First-principles data

Calculations on the W<sub>Ge</sub> defect in GeCu<sub>2</sub>O<sub>4</sub> [Fddd] (1/4 substitution) with HSE (remark: doubtful: it includes the strain energy of another functional's geometry) yield a substitutional energy of 0.85 eV.
Calculations on the Ba<sub>Sr</sub> defect in SrBi<sub>2</sub>O<sub>4</sub> [C2/m] (1/4 substitution) with PET-OMat-S (machine-learned potential) (remark: doubtful: it includes the strain energy of another functional's geometry) yield a substitutional energy of 0.32 eV.